formula, system, functional, remark, +7/+5 trap level above the valence band edge of amorphous In2O3 [eV]
N on O's site near the interface of amorphous HfO2 on amorphous In2O3, 2.3 Å into the amorphous In2O3 from interface 1, r²SCAN, one site in one model; the glass itself may hold the carrier; includes a wider rearrangement of the stack; an unsure charge correction; its depth differs with its charge; the same calculation in HSE06 missed its lab check, 0.08